First-principles data

crystal; symmetry; system; theory; maximum S²σ/τ at 300 K [×10¹⁰ W/(m K² s)]; maximum S²σ/τ at 600 K [×10¹⁰ W/(m K² s)]; maximum S²σ/τ at 900 K [×10¹⁰ W/(m K² s)]
As2 Ca2 Sr1; P-3m1, trigonal; conduction electrons; r2SCAN + spin-orbit coupling; 12; 33; 48